MgPb2Sn2Te5 (Imm2, No. 44) by MACE-MPA-0 (machine-learned potential) (remark: without LO-TO splitting) => highest zone-center phonon 177 cm⁻¹
KBaV2O6 (Fm-3m) by HSE06 (remark: without LO-TO splitting) => highest zone-center phonon 730 cm⁻¹